Computed values

We ran DFT-r2SCAN on the 237Np Mössbauer spectrum of NaBa3NpO6 (R-3c) and found that its isomeric shift of Np referred to NpAl2 is -38 mm/s.
We ran r²SCAN+rVV10 on the 237Np Mössbauer spectrum of Rb2NpPuS4 (P2/m) and found that its isomeric shift of Np referred to NpAl2 is 21 mm/s.
We ran r²SCAN+rVV10 on the 237Np Mössbauer spectrum of BaCuNpSe4 (P21/m) and found that its isomeric shift of Np referred to NpAl2 is 12 mm/s.
We ran DFT-r2SCAN on the 237Np Mössbauer spectrum of SrNpBr6 (R-3) and found that its isomeric shift of Np referred to NpAl2 is -1 mm/s.
When the 237Np Mössbauer spectrum of Cs3NpPu3Te8 (R-3m) is calculated with r²SCAN+rVV10, the isomeric shift of Np referred to NpAl2 is 5 mm/s.
We ran DFT-r2SCAN on the 237Np Mössbauer spectrum of CdScNpO6 (P-31c) and found that its isomeric shift of Np referred to NpAl2 is -81 mm/s, its eQV_zz(Np) is 65.92 mm/s, its V_zz at the Np nucleus is 33.7 ×10²¹ V/m² and its η of the EFG at Np is 0.00.
When the 237Np Mössbauer spectrum of Cs3NpO4(OH)2·3H2O (C2/c) is calculated with DFT-r2SCAN, the isomeric shift of Np referred to NpAl2 is -76 mm/s, the eQV_zz(Np) is -124.65 mm/s, the V_zz at the Np nucleus is -63.7 ×10²¹ V/m² and the η of the EFG at Np is 0.34.
When the 237Np Mössbauer spectrum of NaTl3Np2Te6 (C2/m) is calculated with r²SCAN+rVV10, the isomeric shift of Np referred to NpAl2 is 5 mm/s.
When the 237Np Mössbauer spectrum of Na3Np2VSe6 (C2/m) is calculated with DFT-r2SCAN, the isomeric shift of Np referred to NpAl2 is 13 mm/s.
When the 237Np Mössbauer spectrum of Li2NpSnSe4 (P2/m) is calculated with DFT-r2SCAN, the isomeric shift of Np referred to NpAl2 is 3 mm/s.
When the 237Np Mössbauer spectrum of NaTlNpF6 (P-31c) is calculated with DFT-r2SCAN, the isomeric shift of Np referred to NpAl2 is -7 mm/s.
When the 237Np Mössbauer spectrum of NaRa2NpO6 (Fm-3m) is calculated with DFT-r2SCAN, the isomeric shift of Np referred to NpAl2 is -85 mm/s and the eQV_zz(Np) is 0.00 mm/s.
When the 237Np Mössbauer spectrum of Ca6NpO8 (Fm-3m) is calculated with DFT-r2SCAN, the isomeric shift of Np referred to NpAl2 is -13 mm/s and the eQV_zz(Np) is 0.00 mm/s.
We ran DFT-r2SCAN on the 237Np Mössbauer spectrum of Rb2NaNpBr6 (P21/c) and found that its isomeric shift of Np referred to NpAl2 is 29 mm/s.
When the 237Np Mössbauer spectrum of SrIn2NpCl8 (P2/m) is calculated with r²SCAN+rVV10, the isomeric shift of Np referred to NpAl2 is 26 mm/s.
When the 237Np Mössbauer spectrum of neptunium trifluoride (P63/mmc) is calculated with DFT-r2SCAN, the isomeric shift of Np referred to NpAl2 is 39 mm/s.
We ran DFT-r2SCAN on the 237Np Mössbauer spectrum of LiInNpBr6 (P-31c) and found that its isomeric shift of Np referred to NpAl2 is -1 mm/s.
When the 237Np Mössbauer spectrum of K4MgNp3O12 (Im-3m) is calculated with DFT-r2SCAN, the isomeric shift of Np referred to NpAl2 is -62 mm/s.
When the 237Np Mössbauer spectrum of YCrNpO6 (P-31c) is calculated with DFT-r2SCAN, the isomeric shift of Np referred to NpAl2 is -60 mm/s.
We ran r²SCAN+rVV10 on the 237Np Mössbauer spectrum of Rb2CeNp2S6 (C2/m) and found that its isomeric shift of Np referred to NpAl2 is 14 mm/s.
We ran r²SCAN+rVV10 on the 237Np Mössbauer spectrum of Tl3Pb2NpTe6 (C2/m) and found that its isomeric shift of Np referred to NpAl2 is 2 mm/s.
We ran DFT-r2SCAN on the 237Np Mössbauer spectrum of NpNiSi3 (I4mm) and found that its isomeric shift of Np referred to NpAl2 is 18 mm/s.
When the 237Np Mössbauer spectrum of Cs3Ca2NpS6 (C2/m) is calculated with r²SCAN+rVV10, the isomeric shift of Np referred to NpAl2 is -20 mm/s.
We ran r²SCAN+rVV10 on the 237Np Mössbauer spectrum of Ba2NpSe4 (Pbam) and found that its isomeric shift of Np referred to NpAl2 is 0.00 mm/s.